Calculated properties

compound, system, theory, remark, result
polar o-phase (Pca21) HfO2 (111) film with 5 layers of metal ions and vacuum on both sides, "polar axis: c, adsorbate: O as peroxide, atoms added per face per cell: 1, cell area: 45 Å²", one-shot HSE06 on r2SCAN+rVV10 orbitals and geometries, not checked against measurements, "energy of the crystal that it was cut from relative to the bulk monoclinic (P21/c) phase 71.9 meV per cation; change in ionisation energy from the bare film (from the bulk band edge, mean of both faces) 0.29 eV"
free-standing (001) slab of tetragonal (P42/nmc) Hf0.5Zr0.5O2 with 4 cation layers, "Miller indices referred to a 3.6 × 3.6 × 5.2 Å cell, alternating Hf and Zr planes, 2 O each replaced by 2 F per surface per 26 Å² cell", r2SCAN+rVV10, not checked against measurements, energy of the crystal that it was cut from relative to the bulk monoclinic (P21/c) phase 94.5 meV per cation
free-standing (001) slab of tetragonal (P42/nmc) ZrO2 with 8 cation layers, "lattice allowed to relax in the film plane, areas evaluated as cut, nothing adsorbed, axes of the 3.6 × 3.6 × 5.2 Å cell", r2SCAN+rVV10, not checked against measurements, energy of the crystal that it was cut from relative to the bulk monoclinic (P21/c) phase 60.9 meV per cation